First-principles data

r2SCAN run on D011 nickel trialuminide (1 0 0) surface, Al termination above Ni finished: surface energy = 1.44 J/m2
HSE06 run on orthorhombic Ba2SiO4 (space group Pnma), (101) surface, ending in 2 O over Ba, from the bulk band edges finished: ionization potential = 5.84 eV